* pristine TiN(100) against an amorphous Al2O3 surface carrying 7.2 OH groups per nm², initial uptake of WF6 after the inhibitor acetic acid (100 Pa; a full layer wherever it stays), under 10 Pa of precursor: transition-state theory on optB88-vdW//r2SCAN+rVV10 (no better than guessing on published processes) (remark: r2SCAN+rVV10 missed its lab check on sticking probabilities; first steps on ideal surfaces, not a film's selectivity; one patch of a glass that a learned potential made; the limits are for a further step that takes 1 s or no time; the slab has a lower form; this approach missed its lab check on selectivity; uptake on TiN(100) is rough) lower limit of lg(r_TiN(100)/r_Al2O3) at 250 °C 3.5, upper limit of the base-10 logarithm of the uptake rate on TiN(100) relative to Al2O3 at 250 °C 16.2
* gaseous H2NO, name: aminoxyl radical: ωB97M-V//ωB97X-D3(BJ) O(2p) character of the attached electron's orbital at the anion's equilibrium geometry 72 %, N(2p) character of the attached electron's orbital at the anion's equilibrium geometry 19 %, √⟨r²⟩ of the excess-electron orbital at the anion's equilibrium structure 1.3 angstrom